First-principles data

MgZr2Rh (P4mm), neutral Rh vacancy, 32-atom cell by r2SCAN => average nearest-neighbor outward relaxation at the defect site -0.029 Å, maximum atomic displacement in the host lattice 0.079 Å
LiAgGa2Se4 (I-4), I_Se, 1 in 20 by r²SCAN+D3(BJ) => ΔE_sub 1.72 eV
AgInHfS3 (Cmcm), (110) surface, 3.5 Å film by PBEsol => surface energy σ 0.80 J/m2
L10 AuCu, Pt_Au, 1 in 16 by optB88-vdW (remark: doubtful: it includes the strain energy of another functional's geometry) => ΔE_sub -0.26 eV
Ti3Ta2Nb2Ru7 (Pm), neutral Ta vacancy (site 1 of 2), 28-atom cell, from the pure elements by HSE06 (remark: doubtful: it includes the strain energy of another functional's geometry) => formation energy E_f 2.72 eV
Cu2NiGeS4 (Fmm2) by PBEsol (remark: doubtful) => largest single-site spin moment (m_max) 0.234 μ_B
Co3Pd (P63/mmc), (0001) facet, 8.2 Å film by HISS => electronic density of states near the Fermi level (within about 0.2 eV) 0.227 states/eV per atom
La4AsTe3 (Cmmm), Br_Te (site 2 of 2), 1 in 12 by PET-OMat-S (machine-learned potential) => ΔE_sub 0.37 eV
In3GaAl2N6 (C2), Zn_Al, 1 in 8 by r²SCAN+rVV10 => ΔE_sub 4.51 eV
Ti4CuGaN2 (P-6m2) by r2SCAN => unit-cell edge length a 2.984 Å, lattice parameter c 13.11 Å, density 5.793 g/cm3, mean NN distance 2.239 Å, separation of the closest pair of atoms 2.073 Å
AgAlSiO4 (I-4), Ga_Si, 1 in 5 by r2SCAN => unit-cell edge length a 4.984 Å, lattice parameter c 7.653 Å, average distance from the dopant site to its 4 nearest neighbors 1.831 Å, relative change in volume per atom 0.147 %
HCoOCl (P63mc), Fe_Co, 25% Fe by r2SCAN => cell spin magnetic moment 13 μ_B, largest single-site spin moment (m_max) 3.575 μ_B
Mg4La2PtAg (Amm2), (010) surface, 8.8 Å film by HISS (remark: doubtful: it includes the strain energy of another functional's geometry) => surface energy σ 0.96 J/m2
Eu2Ca4Sn5Pb3 (C2) by PBEsol => magnetization M 0.99 μB/atom
ordered Ga1.5Al0.5NP (Amm2), Ge_Ga (site 1 of 2), 1 in 18 by r2SCAN => unit-cell edge length a 3.506 Å, lattice parameter b 7.081 Å, lattice parameter c 9.857 Å, average distance from the dopant site to its 4 nearest neighbors 2.123 Å, relative change in volume per atom 0.087 %
Y2SbTe (R-3m), V_Sb⁰, 28-atom cell by MS-B86bl => electronic density of states near the Fermi level (within about 0.4 eV) 0.453 states/eV per atom
UPd2Ge2 (I4/mmm) by HSEsol (remark: not the ground state) => theoretical band-gap energy 0.00 eV
ordered Ba0.5Ca0.5O (Pnma), Rb_Ba, 1 in 8 by BLYP (remark: doubtful: it includes the strain energy of another functional's geometry) => ΔE_sub 3.68 eV
CsRbScAgF6 (R3) by BEEF-vdW (remark: doubtful) => electron effective mass m* 0.66 m₀
Zr3S3Se2Te (Cm), sheet, 1 layer by HSE06+D3 => theoretical band-gap energy 0.66 eV
CrRu3Al2 (Cmmm) by OFR2 => cell volume per atom 12.9 Å³/atom
AgAl5 (P-3m1), (10-10) surface, 5.0 Å film by r2SCAN => surface energy σ 0.90 J/m2
Nb9Mo7 (Pm-3m), Ta substituting for Nb (next to 8 Nb), 1 in 18 by HSE06 => ΔE_sub 0.01 eV
SnHgS2 (P-3m1), (11-20) surface, 10.9 Å film by SOGGA => vacuum work function 4.57 eV
CoCuAl3 (R3m), (11-20) surface, 8.2 Å film by r2SCAN (remark: doubtful) => surface energy σ 1.25 J/m2
Sc3Au2Zn4 (C2/m) by LDA (VWN) => electronic density of states near the Fermi level (within about 0.4 eV) 0.657 states/eV per atom
ordered GaP0.4As0.4Sb0.2 (C2) by MACE-MPA-0+D3(BJ) (machine-learned potential) => Debye temperature from elastic constants 327.7 K
In2PSb (P3m1), neutral In vacancy (site 5 of 6), 36-atom cell by PBEsol (remark: doubtful) => cell spin magnetic moment 0.200 μ_B, largest single-site spin moment (m_max) 0.014 μ_B
Ti5In (Amm2) by SevenNet-l3i5 (machine-learned potential) => cell volume per atom 18.1 Å³/atom
ordered Ga0.5Al0.5As0.5Sb0.5 (R3m), Mg_Ga (next to 4 As), 1 in 8 by r2SCAN => unit-cell edge length a 4.182 Å, lattice parameter c 41.34 Å, average distance from the dopant site to its 4 nearest neighbors 2.587 Å, relative change in volume per atom 0.549 %
In6Ga4As3P5Sb2 (Cm) by MS0 (remark: doubtful: it includes the strain energy of another functional's geometry) => E_f -0.20 eV per atom
Sc3Zr (P-6m2), (11-20) surface, 4.9 Å film by r2SCAN => vacuum work function 3.10 eV